monoclinic ordered Hf0.5Zr0.5NiSn (Pm, No. 6)
functional: r2SCAN
average electron effective mass: 0.59 m₀

monoclinic Na2ZnMn2O6 (C2/m, No. 12)
functional: r2SCAN+U
average electron effective mass: 2.50 m₀

tetragonal Na2SrIrO4 (I-4m2, No. 119)
functional: r2SCAN
average electron effective mass: 23.00 m₀

C6H4B2O4 (Pbca)
functional: r2SCAN+rVV10
average electron effective mass: 8.50 m₀

monoclinic RhSbP (P21/c, No. 14)
functional: r2SCAN
average electron effective mass: 0.69 m₀

orthorhombic CsK2AgBr4 (Cmcm, No. 63)
functional: r2SCAN+rVV10
average electron effective mass: 0.45 m₀

orthorhombic Lu(OH)2Br (Pnma, No. 62)
functional: r2SCAN+rVV10
average electron effective mass: 1.10 m₀

monoclinic SnNbF6 (C2/m, No. 12)
functional: r2SCAN
average electron effective mass: 4.60 m₀

SrMgH4 (Cmc21)
functional: r2SCAN
average electron effective mass: 0.94 m₀

monoclinic LaAuSnTe3 (P21/m, No. 11)
functional: r2SCAN+rVV10
average electron effective mass: 0.31 m₀

monoclinic Li2Mn2Cl7 (C2/m, No. 12)
functional: r2SCAN+U+rVV10
average electron effective mass: 1.20 m₀

C14H12N2O5S (P21)
functional: r2SCAN+rVV10
average electron effective mass: 4.80 m₀

Sr2CmRuO6 (P21/c)
functional: r2SCAN
average electron effective mass: 0.54 m₀

monoclinic RbKSiTe2S (C2/m, No. 12)
functional: r2SCAN+rVV10
average electron effective mass: 0.88 m₀

C7H12AgBrN2O7S (P-1)
functional: r2SCAN+rVV10
average electron effective mass: 5.90 m₀

Mn3WO6 (R-3)
functional: r2SCAN+U
average electron effective mass: 1.50 m₀